Computed values

ZrTiZn [#129], lattice fixed to that of ZrTiCu by r2SCAN meta-GGA -> average distance from each atom to its closest neighbor 2.744 Å, mean distance between the zinc site and the 13 closest atoms 2.907 Å
ZrSi$_2$N$_4$ [#160], lattice fixed to that of ZrGe$_2$N$_4$ by r2SCAN meta-GGA -> average distance from each atom to its closest neighbor 1.878 Å, first-shell ⟨d⟩ at the Si site 1.980 Å
MoN [#194], biaxially strained by +2.4% in the (11-20) plane, cell otherwise fixed by r2SCAN meta-GGA -> average distance from each atom to its closest neighbor 2.183 Å, smallest first-neighbour distance of molybdenum 2.159 Å, maximum first-shell bond length around molybdenum 2.265 Å
Ba$_2$ZrGeO$_6$ [#123], lattice fixed to that of Ba$_2$ZrSnO$_6$ by HSE06 hybrid DFT -> average distance from each atom to its closest neighbor 2.176 Å, mean distance between the germanium site and the 6 closest atoms 2.021 Å
K$_2$AuF [#166], lattice fixed to that of Rb$_2$AuF by r2SCAN meta-GGA -> average distance from each atom to its closest neighbor 3.019 Å, mean distance between the potassium site and the 3 closest atoms 2.900 Å
H$_2$Hg$_2$O$_3$ [#164], lattice fixed to that of H$_2$Cd$_2$O$_3$ by r2SCAN+D3(BJ) -> average distance from each atom to its closest neighbor 1.559 Å, mean distance between the mercury site and the 6 closest atoms 2.362 Å
ordered Zn$_2$SbI$_{0.5}$Br$_{0.5}$ [#82], lattice fixed to that of Zn$_4$As$_2$IBr by r2SCAN meta-GGA -> average distance from each atom to its closest neighbor 2.529 Å, mean distance between the antimony site and the 4 closest atoms 2.490 Å
ordered AuIn$_{0.5}$Ga$_{0.5}$S$_2$ [#82], lattice fixed to that of Ag$_2$InGaS$_4$ by r2SCAN meta-GGA -> average distance from each atom to its closest neighbor 2.389 Å, mean distance between the gold site and the 4 closest atoms 2.536 Å